Formula & Space group & System & Theory & Remark & Result \\
\hline
corundum-type gallia & - & Be$_{\mathrm{Ga}}$ defect & r2SCAN with HSE06 band edges & may be too deep; the carriers may be the host's own; a charge may not be stable; the host's gap may be too narrow; the carriers probably lie mostly on the host's atoms; this method missed its lab check & (3+/2+) thermodynamic transition level above the valence band edge 0.38 eV; (3+/2+) thermodynamic transition level below the conduction band edge 4.26 eV \\
α-cristobalite SiO2(101) with 4.9 single silanols per nm² & - & band of the torsion of CH3 bonded to C (mixed with the skeletal bend at N bonded to two C and Si; rock of CH3 bonded to C; one mode per cell) at the reacting site after the step O-SiMe3* + SiH2(NEt2)2 → O-SiH2(NEt2)* + SiMe3(NEt2) (earlier: SiMe3(NMe2) binds at O-H and loses NMe2 as HNMe2), 1.6 nm² cell & r2SCAN+rVV10 & such values missed their lab check in r2SCAN+rVV10; the product may have lower forms; less sure, as it couples to atoms that were held & vibrational frequency in the harmonic approximation 334 1/cm; vibrational wavenumber in the harmonic approximation with hydrogen exchanged for deuterium 282 1/cm \\
dissociation of adsorbed Al(C$_2$H$_5$)$_3$F into adsorbed Al(C$_2$H$_5$)$_2$F and C$_2$H$_5$ on the Al-terminated (110) surface of D0₂₃ ZrAl$_3$ & - & - & r2SCAN+rVV10//rev-vdW-DF2 & the same calculation in rev-vdW-DF2 missed its lab check & intrinsic activation energy of the surface step, from the adsorbed reactant 0.62 eV \\
gaseous Ge(NH2)2 & - & name: diamidogermanium & binary-encounter-Bethe (BEB) theory on G0W0 levels//ωB97X-D3(BJ) & not checked against measurements & total electron-impact ionization cross section at 70 eV 9.56 Å²; total electron-impact ionization cross section at 100 eV 9.13 Å²; total electron-impact ionization cross section at 200 eV 7.07 Å²; total electron-impact ionization cross section at 500 eV 4.08 Å²; total electron-impact ionization cross section at 1000 eV 2.45 Å² \\
a-ZrO$_2$ on a-Al$_2$O$_3$ & - & O atom (bonded to 3 Zr at 1.99 to 2.64 Å; 1.6 Å from the defect's centre; 3.4 Å into the amorphous ZrO2 from the interface) at an O vacancy (charge +2; 4.2 Å into the amorphous ZrO2 from the interface) in a stack & HSE06 ΔSCF & atoms' shifts narrowly missed their lab check; one small model of the interface; includes a wider rearrangement of the stack; atoms move off their sites & O 1s chemical shift from the average binding energy in the bulk-like region of the amorphous ZrO$_2$ in the absence of the defect -0.05 eV \\
zircon (ZrSiO$_4$) & - & (La$_{\mathrm{Zr}}$–N$_{\mathrm{O}}$) defect complex, charge +1, spin 1/2, about C1 symmetry, nucleus: Zr with 7 O at 2.04 to 2.50 Å and 1 N at 2.26 Å, 2.26 Å from the atom with the most spin & PBEsol on HSE06 geometries & a lower, rearranged state exists & quadrupole interaction constant eQV_zz/h for zirconium-91 27.5 MHz; spin-up minus spin-down electron count in the atom's Voronoi cell 0.005 electrons \\
the gas-phase insertion MoOCl4 + GeH2 → MoO(GeH2Cl)Cl3 & - & - & ωB97X-D3(BJ) & - & Mo–Cl distance in the product (broken bond) 3.98 angstrom; Mayer bond order between the formerly bonded Mo and Cl atoms in the product 0.04; length of the newly formed Mo–Ge bond in the product 2.61 angstrom; Mayer bond order between the newly bonded Mo and Ge atoms in the product 0.78; length of the newly formed Ge–Cl bond in the product 2.16 angstrom; Mayer bond order between the newly bonded Ge and Cl atoms in the product 1.00 \\
MoBr$_4$* dissociation to MoBr$_3$* + Br* on the (110) face of Si-terminated Mo$_3$Si carrying 3.7 N(CH$_3$)$_2$ per nm² & - & 1.35 nm² surface supercell & optB88-vdW//rev-vdW-DF2 & the same calculation in rev-vdW-DF2 missed its lab check on clean surfaces' barriers; the layer rearranges into a higher form than its reference, and a lower one may exist; the search may have missed a lower arrangement of the layer & intrinsic activation energy of the surface step, from the adsorbed reactant 0.23 eV; transition-state destabilization relative to the clean surface, both energies referenced to the gas (positive = less stable) 1.38 eV \\
Al$_2$O$_3$ monolayer (α-In$_2$Se$_3$ prototype) & - & polarization flipped uniformly, lattice held fixed, start state fourfold metal lower and sixfold metal upper, s = path length covering all atoms & r2SCAN+rVV10 & not checked against measurements & central-anion displacement above the metal mid-height at s = 0.26 Å 0.20 angstrom; central-anion displacement above the metal mid-height at s = 0.55 Å 0.18 angstrom; central-anion displacement above the metal mid-height at s = 0.83 Å 0.15 angstrom; central-anion displacement above the metal mid-height at s = 1.04 Å 0.11 angstrom; central-anion displacement above the metal mid-height at s = 1.38 Å 0.05 angstrom; central-anion displacement above the metal mid-height at s = 1.66 Å 0.01 angstrom \\
F-43m CdTe host with phosphorus incorporated at 6.25% of the tellurium lattice positions (9.0×10²⁰ cm⁻³) & - & neutral dopants in a periodic supercell, lattice constants fixed at the undoped r2SCAN+rVV10 values, without SOC & LAK on r2SCAN geometries & not checked against measurements & energy of the VBM above the Fermi level for the undoped host at the same hole concentration, assuming rigid bands 0.197 eV; electronic density of states at E$_F$ from the undoped band structure, held rigid with the same number of valence band holes 7.2e+21 per eV per cm³ \\
elementary step CH$_3$CH(CH$_3$)OH* → CH$_3$C(CH$_3$)OH* + H* on N(CH$_3$)$_2$-covered Mo(110) with 4.5 preadsorbed N(CH$_3$)$_2$ per nm² & - & 1.12 nm² surface supercell & rev-vdW-DF2 & this method missed its lab check on clean surfaces' barriers; the layer rearranges into a higher form than its reference, and a lower one may exist & intrinsic activation energy of the surface step, from the adsorbed reactant 1.79 eV; transition-state energy referenced to the vapour-phase reactant 1.46 eV \\
tetragonal P42/nmc ZrO$_2$ with Sn substituting 6.25% of the cations & - & Zr$_{30}$Sn$_2$O$_{64}$ SQS supercell, one configuration, matched to the polar phase's (001) plane at -2% biaxial strain, own lowest-energy orientation & r2SCAN+rVV10 & not checked against measurements & shortest pseudocubic lattice parameter 4.956 angstrom; intermediate-length cell edge in the pseudocubic setting 5.170 angstrom; pseudocubic long-axis length 5.240 angstrom \\
hafnium zirconate & Pc & (V$_{\mathrm{O}}$–V$_{\mathrm{Zr}}$) defect complex, O site, 1 Hf + 2 Zr neighbours at a mean 2.11 Å, net moment 0 μB at charge -2 and 1 μB at charge -3 & DD-r2SCAN + one-dimensional multiphonon theory with HSE06 coupling & such values missed their lab check badly, and real capture can be far faster & direct multiphonon electron capture cross-section at 300 K, charge state -2 3.8e-18 cm² \\
5-layer stack of H-MoTe2 in AbA CaC AbA BcB CaC stacking & - & stacking listed bottom to top, anions in uppercase & rev-vdW-DF2 & not checked against measurements & lattice constant a (taken from the isolated layer and kept fixed) 3.523 angstrom; electrostatic potential jump from the vacuum below to the vacuum above -117.5 mV; out-of-plane 2D polarization (positive upward) -1.04 pC/m \\
orthorhombic disilicon dinitride oxide & Cmc2$_1$ & vanadium substitutional on Si, net magnetization 1 μB (q = 0), 2 μB (q = -1) & r²SCAN & - & configuration-coordinate difference ΔQ between the q = 0 and q = -1 equilibrium geometries 1.41 amu^½ Å; ΔR$_{max}$ between charge states 0 and -1 0.18 angstrom \\
AlN (10$\bar{1}$0) face with all top aluminum sites singly occupied by NH$_2$ and all top nitrogen sites singly occupied by hydrogen & - & surface N atom (bonded to 2 H and Al, and to B of the adsorbate; donating 2 H bonds to N; 0.1 Å above the adsorbate-free surface's top heavy atom) beside intact adsorbed BCl3, adsorption density 1.08 nm⁻² & r2SCAN ΔSCF on r2SCAN+rVV10 geometries & its lab check passed, but had no case like this & E$_B$(N 1s) (adsorbate-free surface E$_{vac}$ = 0, calibrated to one experimental line) 403.74 eV; N 1s relative binding energy (substrate line set to zero) 2.87 eV; N 1s initial-state shift vs. the substrate line 1.90 eV; N 1s final-state shift vs. the substrate line 0.97 eV \\
short-circuited Ag(001)/BaTiO$_3$(001)/Ag(001) capacitor with a tetragonal P4mm film & - & 17 cation planes, terminated by BaO, fcc Ag electrodes lattice-matched to the film by strain, abrupt single-domain supercell & PBEsol in Quantum ESPRESSO on r2SCAN+rVV10 geometries & the same calculation in HSE06 missed its lab check; sensitive to the k-mesh & conduction-band offset from the electrode Fermi level (P away from the interface) 1.11 eV; electron barrier Φ$_e$ at the interface with positive bound polarization charge 0.42 eV; hole injection barrier at the electrode from which the polarization points away 0.70 eV; hole Schottky barrier height with polarization pointing toward the interface 1.39 eV \\
(111) surface of germanium with every outermost atom terminated by a single bromine atom & - & etch step Br2(g) → Br (on a further Br) + Br (on the site's neighbour Br and a further Br), with none of the surface's bonds parted (the first reaction of Br2 near the Ge-Ge back bond of (*Ge)3GeBr), 1.25 nm² supercell & rev-vdW-DF2//r2SCAN+rVV10 & not checked against measurements & binding energy of the reactant to the surface (negative if bound) -0.24 eV; product energy relative to the separated reactants 1.14 eV \\
gaseous Si(OH)(OMe)2 & - & name: hydroxodimethoxosilicon & binary-encounter-Bethe (BEB) theory on G0W0 levels//ωB97X-D3(BJ) & not checked against measurements & peak position of the electron-impact ionization cross section 82 eV \\
cleavage of the In–P bond by HF in water for the In(OH)$_2$(H$_2$O)-PH$_2$ cluster model of InP & - & with 6 extra explicit water molecules and 1 M etchant, route where the new group first attaches to the metal & ωB97M-V/SMD//B3LYP-D4 & this method missed its lab check; no saddle was found, so a constrained structure stands in for it; includes the metal's uptake of water; the metal may hold too few waters & G$_{rel}$ of the 3rd TS (In-P bond-breaking step, T = 25 °C, zero at isolated reactants) -11.2 kJ/mol \\
(Nd, Al) co-substituted perovskite CaTiO$_3$ (1 Nd on Ca sites and 1 Al on Ti sites per 8 formula units) & - & monodomain at 0 K and constant strain, one unstressed quasi-random configuration, SG P1, pseudocubic lattice parameters a ≤ b ≤ c & r2SCAN+rVV10 with PBEsol's Born charges and ε∞ & this method missed its lab check; the perovskite cell's tilts and polarity may come from its cation order; the cell is polar, so this may be a frozen ferroelectric's response; r2SCAN+rVV10 overestimates undoped CaTiO3's permittivity & minimum principal static relative permittivity 113; principal static dielectric constant ε$_2$ (ε$_1$ ≤ ε$_2$ ≤ ε$_3$) 154; static relative permittivity ε$_r$ (maximum principal value) 196 \\
interstitial H in amorphous In-Hf oxide (In:Hf = 5:1) & - & mean over sites & HISS & a learned potential made the glass; not checked against measurements & E$_m$,min for one proton hop to another O, q = +1 0.74 eV \\
reaction CoCl2* + Si* → CoCl* + SiCl* on Co/Si-terminated CoSi2(110) & - & - & optB88-vdW//rev-vdW-DF2 & this method puts whole depositions too far uphill & energy change of the surface reaction, each species adsorbed on its own -1.00 eV \\
the gas-phase protolysis WBr5 + CH3OH → W(CH3O)Br4 + HBr & - & - & PBE0-D3(BJ)//ωB97X-D3(BJ) & the same calculation in ωB97M-V missed its lab check on activation energies; strong spin-orbit coupling is left out & activation enthalpy at 298 K relative to the separated reactants on the doublet surface -6.5 kJ/mol \\
clean W(110) & - & ordered monolayer of C6H6O (R-OH → RO* + ½ H2, R = phenyl), molecular coverage 4.72 nm⁻², 2 per periodic cell & r2SCAN+rVV10 on rev-vdW-DF2 geometries & not checked against measurements & WF of the uncoated surface 5.02 eV \\
[Mo(C$_2$O$_4$)(OH)$_2$(H$_2$O)$_2$] in water & - & octahedral, triplet, ligand bound by 2 carboxyl O; ligand, in any protonation state: oxalate & ωB97M-V/SMD//B3LYP-D4 with 12 explicit outer waters & - & total outer-water charge (IAO) 0.13 e \\
(111)-oriented copper with 27.3 × 10¹⁴ hydrogen atoms/cm² added to its bare surface & - & recoil ejection of Cu from the surface, Cu given momentum along the outward surface normal, 9 Cu-Cu and 4 Cu-H bonds to the rest of the surface, Δz = 0.98 Å below the highest atom, 0.66 nm² cell, 0 K & PBEsol on r2SCAN geometries & the same calculation in r2SCAN missed its lab check on differences between elements' cohesive energies & unrelaxed removal energy of neutral Cu (all atoms fixed) 5.09 eV \\
bare MgO(100) & - & ordered monolayer of the carboxylic acid C7H6O2 (R-COOH → RCOO* + H*, R = phenyl, H* on a surface anion), 3.79 molecules per nm², 2 per cell & r2SCAN+rVV10 on rev-vdW-DF2 geometries & this kind of calculation missed its lab check; such changes were mostly too negative & coating-induced vacuum level shift without band bending 0.39 eV \\
clean Si(001)-2×1 & - & band of the wag of GeH2 bonded to Ge (mixed with the rock of GeH2 bonded to Ge; the lower in wavenumber of 2 such; one mode per cell) at the reacting site after the step Ge2H6(g) → Ge2H5* + H* (at the two atoms of one dimer (bare Si and bare Ge)), 2.4 nm² cell & r2SCAN+rVV10 & the product may have lower forms & contribution of the assigned motion to the band 45 % \\
amorphous mixed oxide of indium, gallium and zinc in the atomic proportions 5:1:6 & - & O atom (bonded to 1 Ga and 2 Zn; 3.09 Å from the defect) at an O vacancy (charge +2; the missing O was bonded to 3 In and 1 Ga; nearest metals In at 2.4 Å, In at 2.5 Å, Ga at 2.6 Å, In at 2.8 Å and Zn at 3.4 Å) & HSE06 on r2SCAN geometries & such values missed their lab check; a learned potential made the glass & nuclear quadrupole coupling constant C_Q of ¹⁷O 5.51 MHz \\
bond scission of adsorbed CH$_3$CH$_2$CH$_2$CH$_2$ that gives CH$_3$CH$_2$CH$_2$CH* and H* on iridium (100) & - & - & optB88-vdW//rev-vdW-DF2 & the same calculation in rev-vdW-DF2 missed its lab check & intrinsic activation energy of the surface step, from the adsorbed reactant 0.25 eV \\
aqueous conversion of [Cr(NH3)(H2O)5]²⁺ (octahedral, quintet) to [Cr(NH3)(H2O)3]²⁺ (square planar, quintet) & - & any H2O consumed or released counted as liquid water & PBE0-D3(BJ)/SMD//B3LYP-D4 with no outer waters & not checked against measurements & standard-state Gibbs free energy change (25 °C) 9.2 kJ/mol \\